[GGA-PBEsol] Ti3VN5 (Cm): cell volume per atom = 9.7 Å³/atom
[r2SCAN meta-GGA] Al2C (Pa-3): cell volume per atom = 11.9 Å³/atom
[r2SCAN meta-GGA] cesium perchlorate (P4/n): E_hull (compound itself excluded from the hull) = 31 meV per atom
[r2SCAN meta-GGA] LiCaCuS2 (P3m1): bulk modulus = 67 GPa
[r2SCAN meta-GGA] RuNb2O5 (Cmcm): magnetic moment per atom = 0.00 μB per atom
[r2SCAN+rVV10] cubic sodium selenoantimonate: shear modulus = 6 GPa, tensile modulus = 18 GPa
[r2SCAN+rVV10] LaSc3S6 (P21/c), nonmagnetic calculation: cell volume per atom = 22.0 Å³/atom
[r2SCAN+rVV10] SbSiSe4 (C2/m), nonmagnetic calculation: density ρ = 3.88 g cm⁻³, E_coh per atom = 3.34 eV/atom